DFT results

Compound, Space group, System, Method, IP [eV]
Sr3GaN3 (0001) surface, P63/m, film thickness 13.4 Å, DFT-PBEsol, 3.50
Cd2PCl (11-20) surface, P3m1, film thickness 4.3 Å, DFT-PBE, 5.48
GaSe, -, 2D sheet, PBE0@PBE, 6.67
TiWO5 (100) surface, Pmn21, film thickness 5.7 Å, DFT-PBE, 7.08